Compound, System, Functional, Remark, Result
second transition state in the aqueous cleavage of the Si-O bond of Si(OH)2-O in the ring Si(OH)2O(SiH2O) (a cluster model of strained SiO2) by OH⁻, "3 further explicit waters, etchant at 1 mol/L, associative path; at this point: H transfer", ωB97M-V/SMD//B3LYP-D4, -, Si-O Wiberg bond order (bond to the leaving group) 0.61; intrinsic atomic orbital charge on the central Si 1.82 e; intrinsic atomic orbital charge on the leaving O -1.07 e
second intermediate in the aqueous cleavage of the Si-O bond of Si(OH)3-OAl(OH)3⁻ (a cluster model of a silicate of Al) by OH⁻, "3 further explicit waters, etchant at 1 mol/L, associative path; at this point: adduct", ωB97M-V/SMD//B3LYP-D4, continuum solvation is poor at so high a charge, Si-O Wiberg bond order (bond to the leaving group) 0.39; intrinsic atomic orbital charge on the central Si 1.86 e; intrinsic atomic orbital charge on the leaving O -0.93 e
second transition state in the aqueous cleavage of the Si-O bond of Si(OCH3)2(CH=CH2)-OCH3 by acid hydrolysis with H3O⁺, "3 further explicit waters, etchant at 1 mol/L, associative path; at this point: Si-O breaks and H transfer", ωB97M-V/SMD//B3LYP-D4, -, Si-O Wiberg bond order (bond to the leaving group) 0.18; intrinsic atomic orbital charge on the central Si 1.77 e; intrinsic atomic orbital charge on the leaving O -0.58 e
second transition state in the aqueous cleavage of the Si-O bond of Si(OSiH3)(CH3)2-OSiH3 (a cluster model of a low-k organosilicate) by HF2⁻, "3 further explicit waters, etchant at 1 mol/L, associative path; at this point: Si-O breaks and H transfer", ωB97M-V/SMD//B3LYP-D4, -, Si-O Wiberg bond order (bond to the leaving group) 0.33; intrinsic atomic orbital charge on the central Si 1.68 e; intrinsic atomic orbital charge on the leaving O -0.92 e
the fourth transition state in the aqueous cleavage of the Si-O bond of SiF3-OSi(OH)F2 (a cluster model of SiO2) by HF with H3O⁺, "3 further explicit waters, etchant at 1 mol/L, its parts already together, associative path; at this point: Si-O breaks", ωB97M-V/SMD//B3LYP-D4, -, Si-O Wiberg bond order (bond to the leaving group) 0.04; intrinsic atomic orbital charge on the central Si 2.08 e; intrinsic atomic orbital charge on the leaving O -0.90 e
second transition state in the aqueous cleavage of the Si-O bond of SiF3-OSi(OH)3 (a cluster model of SiO2) by water (helped by F⁻), "3 further explicit waters, etchant at 1 mol/L, associative path; at this point: Si-O breaks and H transfer", ωB97M-V/SMD//B3LYP-D4, the vibrations don't confirm a saddle, Si-O Wiberg bond order (bond to the leaving group) 0.20; intrinsic atomic orbital charge on the central Si 2.06 e; intrinsic atomic orbital charge on the leaving O -0.90 e
the intermediate in the aqueous cleavage of the Si-O bond of SiH(SiH3)2-OH (a cluster model of silicon) by HF2⁻, "3 further explicit waters, etchant at 1 mol/L, associative path; at this point: adduct", ωB97M-V/SMD//B3LYP-D4, -, Si-O Wiberg bond order (bond to the leaving group) 0.44; intrinsic atomic orbital charge on the central Si 0.76 e; intrinsic atomic orbital charge on the leaving O -0.81 e; Si-F Wiberg bond order (new bond) 0.39
the first transition state in the aqueous cleavage of the Si-O bond of Si(OH)3-OSiH3 (a cluster model of SiO2) by water (helped by NH4⁺), "3 further explicit waters, etchant at 1 mol/L, associative path; at this point: Si-O forms and H transfer", ωB97M-V/SMD//B3LYP-D4, -, Si-O Wiberg bond order (bond to the leaving group) 0.59; intrinsic atomic orbital charge on the central Si 1.87 e; intrinsic atomic orbital charge on the leaving O -1.04 e; Si-O Wiberg bond order (forming bond) 0.42
third intermediate in the aqueous cleavage of the Si-O bond of Si(NH2)(OH)2-OSiH3 (a cluster model of silicon oxynitride) by HF, "3 further explicit waters, etchant at 1 mol/L, associative path; at this point: adduct", ωB97M-V/SMD//B3LYP-D4, -, Si-O Wiberg bond order (bond to the leaving group) 0.36; intrinsic atomic orbital charge on the central Si 1.86 e; intrinsic atomic orbital charge on the leaving O -0.83 e; Si-F Wiberg bond order (new bond) 0.49
second intermediate in the aqueous cleavage of the Si-O bond of Si(OH)2F-OSi(OH)3 (a cluster model of SiO2) by H2O2 (keeping its O-O bond), "3 further explicit waters, etchant at 1 mol/L, associative path; at this point: adduct", ωB97M-V/SMD//B3LYP-D4, -, Si-O Wiberg bond order (bond to the leaving group) 0.41; intrinsic atomic orbital charge on the central Si 1.92 e; intrinsic atomic orbital charge on the leaving O -0.86 e
first intermediate in the aqueous cleavage of the Si-O bond of Si(OH)F2-OH by acid hydrolysis with H3O⁺, "3 further explicit waters, etchant at 1 mol/L, associative path; at this point: adduct", ωB97M-V/SMD//B3LYP-D4, -, Si-O Wiberg bond order (bond to the leaving group) 0.74; intrinsic atomic orbital charge on the central Si 2.00 e; intrinsic atomic orbital charge on the leaving O -0.92 e
second transition state of H₂SO₄-aided water attack on the SiO₂ model cluster Si(OH)F₂-OSiH₃ in aqueous solution (Si–O cleavage pathway), "3 further explicit waters, etchant at 1 mol/L, its parts already together, associative path; at this point: 2 H transfers", ωB97M-V/SMD//B3LYP-D4, -, Si-O Wiberg bond order (bond to the leaving group) 0.49; intrinsic atomic orbital charge on the central Si 1.97 e; intrinsic atomic orbital charge on the leaving O -0.96 e
second transition state for cleavage of the Si–O bond in the SiO₂ cluster model Si(OH)₃-OSi(OH)₃ by HF₂⁻ in water, "1 further explicit water, etchant at 1 mol/L, associative path; at this point: Si-O breaks and H transfer", ωB97M-V/SMD//B3LYP-D4, -, Si-O Wiberg bond order (bond to the leaving group) 0.36; intrinsic atomic orbital charge on the central Si 1.93 e; intrinsic atomic orbital charge on the leaving O -0.92 e
the first transition state in the aqueous cleavage of the Si-O bond of Si(OH)3-OPO(OH)2 (a cluster model of phosphosilicate glass) by water, "3 further explicit waters, in pure water, associative path; at this point: Si-O forms", ωB97M-V/SMD//B3LYP-D4, -, Si-O Wiberg bond order (bond to the leaving group) 0.58; intrinsic atomic orbital charge on the central Si 1.91 e; intrinsic atomic orbital charge on the leaving O -0.98 e; Si-O Wiberg bond order (forming bond) 0.20
fourth transition state in the aqueous cleavage of the Si-O bond of Si(OSiH3)F2-OSiH3 (a cluster model of SiO2) by water (helped by H2PO4⁻), "3 further explicit waters, etchant at 1 mol/L, associative path; at this point: Si-O breaks", ωB97M-V/SMD//B3LYP-D4, -, Si-O Wiberg bond order (bond to the leaving group) 0.21; intrinsic atomic orbital charge on the central Si 2.00 e; intrinsic atomic orbital charge on the leaving O -0.87 e
first transition state for cleavage of the Si–O bond in the SiO₂ cluster model SiF₃-OSiH₃ by HF₂⁻ in aqueous solution, "3 further explicit waters, etchant at 1 mol/L, associative path; at this point: Si-F forms and H transfer", ωB97M-V/SMD//B3LYP-D4, -, Si-O Wiberg bond order (bond to the leaving group) 0.78; intrinsic atomic orbital charge on the central Si 2.09 e; intrinsic atomic orbital charge on the leaving O -1.02 e; Si-F Wiberg bond order (forming bond) 0.16
the third transition state in the aqueous cleavage of the Si-O bond of Si(NH2)2(OH)-OSiH3 (a cluster model of silicon oxynitride) by water, "3 further explicit waters, in pure water, associative path; at this point: Si-O forms and H transfer", ωB97M-V/SMD//B3LYP-D4, -, Si-O Wiberg bond order (bond to the leaving group) 0.64; intrinsic atomic orbital charge on the central Si 1.81 e; intrinsic atomic orbital charge on the leaving O -1.03 e; Si-O Wiberg bond order (forming bond) 0.18
intermediate in the aqueous cleavage of the Si-O bond of Si(CH3)(OH)2-OSiH3 (a cluster model of a low-k organosilicate) by H3PO4 with H3O⁺, "3 further explicit waters, etchant at 1 mol/L, its parts already together, associative path; at this point: adduct", ωB97M-V/SMD//B3LYP-D4, -, Si-O Wiberg bond order (bond to the leaving group) 0.61; intrinsic atomic orbital charge on the central Si 1.78 e; intrinsic atomic orbital charge on the leaving O -1.04 e
first transition state in the aqueous cleavage of the Si-O bond of Si(OSiH3)2Cl-OSiH3 (a cluster model of SiO2) by acid hydrolysis with H3O⁺, "3 further explicit waters, etchant at 1 mol/L, associative path; at this point: Si-O forms", ωB97M-V/SMD//B3LYP-D4, -, Si-O Wiberg bond order (bond to the leaving group) 0.71; intrinsic atomic orbital charge on the central Si 1.76 e; intrinsic atomic orbital charge on the leaving O -0.99 e; Si-O Wiberg bond order (forming bond) 0.20
third transition state in the aqueous cleavage of the Si-O bond of Si(OH)3-OGe(OH)3 (a cluster model of SiGe's oxide) by water, "3 further explicit waters, in pure water, associative path; at this point: H transfer", ωB97M-V/SMD//B3LYP-D4, -, Si-O Wiberg bond order (bond to the leaving group) 0.43; intrinsic atomic orbital charge on the central Si 1.88 e; intrinsic atomic orbital charge on the leaving O -0.86 e
transition state 3 in the aqueous-phase Si–O scission of the SiO₂ model cluster Si(OH)₃-OSiH₃ by HF, "2 further explicit waters, etchant at 1 mol/L, associative path; at this point: Si-O breaks", ωB97M-V/SMD//B3LYP-D4, -, Si-O Wiberg bond order (bond to the leaving group) 0.25; intrinsic atomic orbital charge on the central Si 1.94 e; intrinsic atomic orbital charge on the leaving O -0.86 e
third intermediate in the aqueous cleavage of the Si-O bond of Si(OH)2F-OSi(OH)3 (a cluster model of SiO2) by water, "3 further explicit waters, in pure water, associative path; at this point: adduct", ωB97M-V/SMD//B3LYP-D4, -, Si-O Wiberg bond order (bond to the leaving group) 0.37; intrinsic atomic orbital charge on the central Si 1.93 e; intrinsic atomic orbital charge on the leaving O -0.86 e
third transition state in the aqueous cleavage of the Si-O bond of Si(CH3)(OH)2-OSiH3 (a cluster model of a low-k organosilicate) by HF with H3O⁺, "3 further explicit waters, etchant at 1 mol/L, its parts already together, associative path; at this point: Si-O breaks and H transfer", ωB97M-V/SMD//B3LYP-D4, -, Si-O Wiberg bond order (bond to the leaving group) 0.30; intrinsic atomic orbital charge on the central Si 1.85 e; intrinsic atomic orbital charge on the leaving O -0.84 e
first transition state in the aqueous cleavage of the Si-O bond of Si(OSiH3)(CH3)2-OSiH3 (a cluster model of a low-k organosilicate) by acid hydrolysis with H3O⁺, "3 further explicit waters, etchant at 1 mol/L, associative path; at this point: Si-O forms and H transfer", ωB97M-V/SMD//B3LYP-D4, -, Si-O Wiberg bond order (bond to the leaving group) 0.47; intrinsic atomic orbital charge on the central Si 1.67 e; intrinsic atomic orbital charge on the leaving O -0.87 e; Si-O Wiberg bond order (forming bond) 0.22